Simulation summary

Calculations on the amorphous Mg₀.₈Hf₀.₂O₁.₂/Si interface with r2SCAN (remark: a learned potential made the glass; this method failed its lab check) yield a density of the insulating layer of 4.739 g/cm³ and a relative permittivity of the insulating film at optical frequencies of 3.189.

Calculations on the amorphous Be₀.₆Ti₀.₄O₁.₄/GaN interface with r2SCAN with hybrid band edges (remark: a learned potential made the glass; this method failed a lab check: barrier for electrons) yield a conduction-band offset ΔE_c (barrier for electrons) of 0.905 eV.

Calculations on GaAs/In0.0625Al0.3125Ga0.625As0.875P0.125 on GaAs(001) with HSE06 + spin-orbit coupling yield a band offset CBM(second layer) − CBM(first layer) of 0.245 eV, a band offset VBM(first layer) − VBM(second layer) of 0.218 eV, a calculated band gap E_g of the first layer of 1.304 eV and a calculated band gap E_g of the second layer of 1.767 eV.

Calculations on cubic CoSi₂ (110) on rutile-type RuO₂ (110) with r2SCAN+rVV10 yield a work of separation of 2.86 J m⁻², a shortest interfacial contact distance of 1.72 Å and a contact potential across the interface of -0.39 eV.

With r2SCAN+rVV10, we obtain for cubic LaRu₂ (111) on C-type Lu₂Si₂O₇ (110) a shortest interfacial contact distance of 2.20 Å and an interface dipole barrier of -0.29 eV.

With r2SCAN with hybrid band edges, we obtain for the amorphous Al₀.₇Zr₀.₃O₁.₄₁N₀.₁₆/GaN interface (remark: a learned potential made the glass; this method failed a lab check: barrier for electrons) a conduction-band offset ΔE_c (barrier for electrons) of 2.114 eV.

Calculations on substitutional Ga on the Si site at the CoSi₂(001)/Si(001) interface, sevenfold structure (incorporated dose: 1.69x10^14 at/cm2) with r2SCAN (remark: another sort of site lies lower; a nearly equal site gives another shift; the contact is strongly strained; an idealized interface; this method failed its lab check) yield an energy for Si-site substitution in the second CoSi₂ atomic layer with respect to the main interfacial site of 0.16 eV, a site energy when replacing cobalt in the interior of CoSi₂, with the main interface site taken as zero of 0.52 eV and a site energy when replacing silicon in the interior of CoSi₂, with the main interface site taken as zero of 0.41 eV.

Calculations on LaPt₅/SiGe (110) with r2SCAN yield a γ_int of -0.23 J m⁻².

Calculations on Ni/Ge (110) with r2SCAN yield a γ_int of 0.35 J m⁻².

With r2SCAN+rVV10, we obtain for the interface between Zn (0001) and tetragonal zirconia-structured ZrO₂ (101) (remark: this method failed a lab check: a work of adhesion's change between two substrates) a work of separation of 0.60 J m⁻², a work of adhesion (limited to the metal's work of cohesion) of 0.60 J m⁻² and a contact angle of 88 °.

Calculations on orthorhombic Ag₂O₃ (110) on orthorhombic SrV₂O₆ (101) with r2SCAN+rVV10 yield a work of separation of 0.93 J m⁻², a shortest interfacial contact distance of 2.23 Å and an interface dipole barrier of 0.95 eV.

Calculations on the LuNi–amorphous HfO₂ interface with r2SCAN (remark: a learned potential made the glass) yield a work function of the metal surface exposed by separating the interface of 3.129 eV and an unrelaxed W_ad of 3.548 J m⁻².